Computed values

crystal	symmetry	theory	formation energy [eV per atom]
Ta6Cr2MoCo3	Immm	r²SCAN	-0.09
SrYAgSeTe2	Cmcm	HSE	-1.52